Simulation summary

Task: estimate the r2SCAN+rVV10 with HSE06 band edges result for Pm-3m ZrRh3(110) on I-42d MgGeP2(110) (remark: this method failed a lab check: a barrier's change between two metals on one substrate).
Answer: n-type SBH 1.15 eV and p-type SBH 0.94 eV

Q: What does r2SCAN with HSE06 band edges give for a SrVO3/AlGaN2(0001) stack (remark: this method failed its lab check)?
A: The n-type SBH is 0.95 eV and the p-type SBH is 3.24 eV.

Task: estimate the r2SCAN+rVV10 with HSE06 band edges result for ThP(100) (Fm-3m) on La3TaO7(001) (Cmcm) (remark: this method failed a lab check: a barrier's change between two metals on one substrate).
Answer: n-type SBH 1.00 eV and p-type SBH 3.93 eV

Q: What does r2SCAN+rVV10 with HSE06 band edges give for Pm-3m LaPd3(100) on I41/a HfGeO4(001) (remark: this method failed a lab check: a barrier's change between two metals on one substrate)?
A: The n-type SBH is 1.05 eV and the p-type SBH is 5.19 eV.

Task: estimate the r2SCAN+rVV10 with HSE06 band edges result for Co2FeSi(110) (Fm-3m) on Sc2Se3(001) (Fddd) (remark: this method failed a lab check: a barrier's change between two metals on one substrate).
Answer: n-type SBH 0.19 eV and p-type SBH 1.06 eV

Q: What does r2SCAN+rVV10 with HSE06 band edges give for MgAg(110) (Pm-3m) on Li3P(0001) (P6_3/mmc) (remark: this method failed a lab check: a barrier's change between two metals on one substrate)?
A: The n-type SBH is 0.18 eV and the p-type SBH is 1.10 eV.

Task: estimate the r2SCAN+rVV10 with HSE06 band edges result for NiSi2(110) (Fm-3m) on Ca2Nb2O7(110) (Fd-3m) (remark: this method failed a lab check: a barrier's change between two metals on one substrate).
Answer: n-type SBH 0.74 eV and p-type SBH 2.18 eV

Task: estimate the r2SCAN+rVV10 with HSE06 band edges result for I4/mmm MoSi2(001) on F-43m GaP(110) (remark: this method failed a lab check: a barrier's change between two metals on one substrate).
Answer: n-type SBH 1.36 eV and p-type SBH 0.85 eV

Task: estimate the r2SCAN with hybrid band edges result for amorphous Tm0.7Sc0.3O1.5 on GaN (remark: a learned potential made the glass; this method failed a lab check: barrier for electrons; 4f levels left out).
Answer: electron tunneling barrier 1.462 eV

Q: What does r2SCAN+rVV10 with HSE06 band edges give for Nb3S4(11-20) (P6_3/m) on Ta2O5(110) (C2/c) (remark: this method failed a lab check: a barrier's change between two metals on one substrate)?
A: The n-type SBH is 1.11 eV and the p-type SBH is 3.58 eV.

Task: estimate the r2SCAN+rVV10 with HSE06 band edges result for monolayer MoSSe (Se side down) on Fe(100) (remark: this method failed a lab check: a barrier's change between two contacts, against spectra).
Answer: n-type SBH 0.622 eV and p-type SBH 1.325 eV

Task: estimate the r2SCAN with hybrid band edges result for the GaN–In0.8Si0.2O1.6 interface (remark: a learned potential made the glass; this method failed a lab check: barrier for electrons).
Answer: electron tunneling barrier -0.957 eV

Q: What does r2SCAN with HSE06 band edges give for a VGe2/InAlAs2(110) stack (remark: this method failed its lab check)?
A: The n-type SBH is 0.62 eV and the p-type SBH is 0.74 eV.

Q: What does r2SCAN with HSE06 band edges give for ScNi2Ga on Ga2AsSb(110) (remark: this method failed its lab check)?
A: The n-type SBH is -0.11 eV and the p-type SBH is 0.52 eV.

Task: estimate the r2SCAN+rVV10 with HSE06 band edges result for TaB2(10-11) (P6/mmm) on MgO(100) (Fm-3m) (remark: this method failed a lab check: a barrier's change between two metals on one substrate).
Answer: n-type SBH 3.14 eV and p-type SBH 3.56 eV

Q: What does r2SCAN+rVV10 with HSE06 band edges give for NdS(100) (Fm-3m) on AgGaS2(101) (I-42d) (remark: this method failed a lab check: a barrier's change between two metals on one substrate; 4f levels left out)?
A: The n-type SBH is 0.79 eV and the p-type SBH is 1.48 eV.

Q: What does r2SCAN+rVV10 with HSE06 band edges give for Ta2AlC(0001) (P6_3/mmc) on ZrGeTe4(010) (Cmc2_1) (remark: this method failed a lab check: a barrier's change between two metals on one substrate)?
A: The n-type SBH is 0.28 eV and the p-type SBH is 0.36 eV.

Task: estimate the r2SCAN with HSE06 band edges result for a NiGa/α-Ga2O3(0001) stack (remark: this method failed its lab check).
Answer: n-type SBH 0.74 eV and p-type SBH 3.88 eV

Q: What does r2SCAN+rVV10 with HSE06 band edges give for ZrSiSe(001) (P4/nmm) on CaSnO3(010) (Pnma) (remark: this method failed a lab check: a barrier's change between two metals on one substrate)?
A: The n-type SBH is 1.75 eV and the p-type SBH is 2.45 eV.

Q: What does r2SCAN+rVV10 with HSE06 band edges give for Ta2Ni(211) (I4/mcm) on Mg2Si(110) (Fm-3m) (remark: this method failed a lab check: a barrier's change between two metals on one substrate)?
A: The n-type SBH is 0.26 eV and the p-type SBH is 0.28 eV.

Task: estimate the DFT (r2SCAN) result for substitutional Ge on the Si site at the NiSi(100)/Si(111) interface (1.3×10¹⁴ atoms/cm²) (remark: an idealized interface; this method failed its lab check).
Answer: Φ_Bn 0.27 eV and hole barrier height 0.50 eV

Task: estimate the r2SCAN+rVV10 with HSE06 band edges result for IrO2(110) (P4_2/mnm) on SnO2(100) (P4_2/mnm) (remark: this method failed a lab check: a barrier's change between two metals on one substrate).
Answer: n-type SBH 0.36 eV and p-type SBH 2.49 eV

Task: estimate the r2SCAN+rVV10 with HSE06 band edges result for LiPb(11-20) (R-3m) on CdZnTe2(112) (P-4m2) [zincblende (110)] (remark: this method failed a lab check: a barrier's change between two metals on one substrate).
Answer: n-type SBH 0.70 eV and p-type SBH 0.83 eV

Task: estimate the r2SCAN+rVV10 with HSE06 band edges result for Pd2Ge(10-10) (P-62m) on CaF2(111) (Fm-3m) (remark: this method failed a lab check: a barrier's change between two metals on one substrate).
Answer: n-type SBH 4.05 eV and p-type SBH 5.44 eV

Q: What does r2SCAN with HSE06 band edges give for an AuZn/AlGaN2(0001) stack (remark: this method failed its lab check)?
A: The n-type SBH is 1.76 eV and the p-type SBH is 2.43 eV.

Task: estimate the r2SCAN with HSE06 band edges result for a Ga/SiGe(110) stack (remark: this method failed a lab check: a barrier's change between two contacts on one III–V crystal; this method failed a lab check: a barrier's change between two nitrides or other such compounds on Si or Ge).
Answer: n-type SBH 0.85 eV and p-type SBH 0.18 eV

Task: estimate the r2SCAN+rVV10 with HSE06 band edges result for Ag(111) bonded to Ta2O5(110).
Answer: n-type SBH 1.98 eV

Q: What does r2SCAN with hybrid band edges give for amorphous Si0.9Er0.1O1.67N0.19 on GaN (remark: a learned potential made the glass; this method failed a lab check: barrier for electrons; 4f levels left out)?
A: The electron tunneling barrier is 3.648 eV.

Task: estimate the r2SCAN+rVV10 with HSE06 band edges result for P63/mmc Hf2S(0001) on R-3c In5Cl9(10-11) (remark: this method failed a lab check: a barrier's change between two metals on one substrate).
Answer: n-type SBH 0.14 eV and p-type SBH 3.54 eV

Q: What does r2SCAN with HSE06 band edges give for Ta2Se on GaN(10-10) (remark: this method failed its lab check)?
A: The n-type SBH is 0.11 eV and the p-type SBH is 3.04 eV.

Q: What does r2SCAN+rVV10 with HSE06 band edges give for Pd4S(001) (P-42_1c) on ZrO2(001) (P4_2/nmc) (remark: this method failed a lab check: a barrier's change between two metals on one substrate)?
A: The n-type SBH is 1.73 eV and the p-type SBH is 3.96 eV.

Q: What does r2SCAN with HSE06 band edges give for NiAs2 on InGaP2(110) (remark: this method failed its lab check)?
A: The n-type SBH is 0.78 eV and the p-type SBH is 0.95 eV.